{"formula": "SbAsO3", "sg": "P21/c, #14", "xc": "r²SCAN+rVV10", "computed band gap [eV]": 3.62}
{"formula": "Li2CdSiSe4", "sg": "Pmn21", "case": "(010) surface, atoms: as cut, against: water", "xc": "band alignment (HSE06, as a correction to r²SCAN+rVV10)", "margin for making hydrogen at pH 7 by HSE06 [eV]": 1.38, "margin for making oxygen at pH 7 by HSE06 [eV]": 0.56, "limiting margin for splitting neutral water by HSE06 [eV]": 0.56}
{"formula": "Nb2Ta15Ti2Bi5O54", "sg": "P1, #1", "case": "(20-1) slab", "xc": "r2SCAN", "surface energy [J/m²]": 0.84}
{"formula": "HfSrAs2", "sg": "R-3m, #166", "xc": "r²SCAN+rVV10", "volume [Å³ per atom]": 24.3}